{"formula": "NaCoF3", "sg": "Cc", "xc": "PBE", "E_form [eV per atom]": -2.06}
{"formula": "LiV2O3(OH)", "sg": "P21/m", "xc": "r²SCAN+U+rVV10", "E_form [eV per atom]": -2.22}
{"formula": "cubic Sr₄Rh₃", "sg": "I4̄3d, cubic", "xc": "r²SCAN", "E_form [eV per atom]": 0.02}
{"formula": "rhombohedral Si₃Br₇", "sg": "R3̄, rhombohedral", "xc": "r²SCAN+D4", "E_form [eV per atom]": -0.59}
{"formula": "tetragonal Fe₂TcSi", "sg": "I4/mmm, tetragonal", "xc": "PBE", "E_form [eV per atom]": -0.12}
{"formula": "monoclinic As₂O₃", "sg": "P2₁, monoclinic", "xc": "r²SCAN+D4", "E_form [eV per atom]": -1.28, "experimental value": "As2O3 (porcelain-like): formation enthalpy -156.4 kcal/mol (from crystalline arsenic)"}
{"formula": "BaRh2Sb2", "sg": "I4/mmm", "xc": "r²SCAN", "E_form [eV per atom]": -0.77}
{"formula": "tetragonal ordered Ga₀.₂₅Al₀.₇₅As", "sg": "P4̄m2, tetragonal", "xc": "r²SCAN+rVV10", "E_form [eV per atom]": -0.56}
{"formula": "monoclinic FeCrBr₄", "sg": "P2/c, monoclinic", "xc": "r²SCAN+U+rVV10", "E_form [eV per atom]": -0.89}
{"formula": "Ni2ZnSb", "sg": "Fm-3m", "xc": "r²SCAN", "E_form [eV per atom]": -0.08}
{"formula": "trigonal CuCrSe₂", "sg": "P3m1, trigonal", "xc": "r²SCAN", "E_form [eV per atom]": -0.54}
{"formula": "monoclinic KRh₂O₄", "sg": "Pm, monoclinic", "xc": "r²SCAN", "E_form [eV per atom]": -1.16}
{"formula": "monoclinic Li₂HfO₃", "sg": "C2/c, monoclinic", "xc": "r²SCAN", "E_form [eV per atom]": -3.01, "experimental value": "formation enthalpy -1774 kJ/mol (monoclinic, 298 K)"}
{"formula": "cubic TaOsSn", "sg": "F4̄3m, cubic", "xc": "PBE", "E_form [eV per atom]": 0.00}
{"formula": "Li2MnSe2", "sg": "Fdd2", "xc": "r²SCAN+rVV10", "E_form [eV per atom]": -1.19}
{"formula": "monoclinic KCu₂H₃O₂(SeO₄)₂", "sg": "C2/m, monoclinic", "xc": "r²SCAN", "E_form [eV per atom]": -0.98}
{"formula": "NaAgBi2S4", "sg": "Imma", "xc": "r²SCAN", "E_form [eV per atom]": -0.59}
{"formula": "triclinic Li₅P₃O₄N₄", "sg": "P1, triclinic", "xc": "r²SCAN", "E_form [eV per atom]": -1.77}
{"formula": "triclinic ZnThWO₆", "sg": "P1̄, triclinic", "xc": "r²SCAN", "E_form [eV per atom]": -2.75}
{"formula": "monoclinic Tl₂FeO₅", "sg": "C2/c, monoclinic", "xc": "r²SCAN+U", "E_form [eV per atom]": -0.96}
{"formula": "rhombohedral CsCrF₆", "sg": "R3̄m, rhombohedral", "xc": "r²SCAN+U", "E_form [eV per atom]": -2.63}
{"formula": "hexagonal Sr₃LaCo₃O₉", "sg": "P6̄m2, hexagonal", "xc": "r²SCAN+U", "E_form [eV per atom]": -2.27}
{"formula": "orthorhombic Ca₂BeSb₂", "sg": "Ibam, orthorhombic", "xc": "r²SCAN+rVV10", "E_form [eV per atom]": -0.88}
{"formula": "triclinic Fe₂O₃", "sg": "P1̄, triclinic", "xc": "r²SCAN+U", "E_form [eV per atom]": -1.63, "experimental value": "Fe2O3 (α, R-3c): formation enthalpy -824.2 kJ/mol (298 K)"}
{"formula": "K2TiF6", "sg": "P-3m1", "xc": "r²SCAN+U", "E_form [eV per atom]": -3.51}
{"formula": "tetragonal NbSn₁₃", "sg": "P4/m, tetragonal", "xc": "PBEsol", "E_form [eV per atom]": 0.01}
{"formula": "monoclinic PbScO(BO₃)", "sg": "P2₁/m, monoclinic", "xc": "r²SCAN", "E_form [eV per atom]": -2.68}
{"formula": "tetragonal NaLaTe₄", "sg": "P4/nbm, tetragonal", "xc": "r²SCAN+rVV10", "E_form [eV per atom]": -1.11}
{"formula": "BeScAlS4", "sg": "Pnma", "xc": "r²SCANh", "E_form [eV per atom]": -1.59}
{"formula": "LiMn2H4", "sg": "Fd-3m", "xc": "r²SCAN", "E_form [eV per atom]": -0.13}
{"formula": "orthorhombic Y₂RuPtGa₂", "sg": "Pmn2₁, orthorhombic", "xc": "PBE", "E_form [eV per atom]": -0.82}
{"formula": "trigonal LiSrAlF₆", "sg": "P312, trigonal", "xc": "r²SCAN0", "E_form [eV per atom]": -3.97}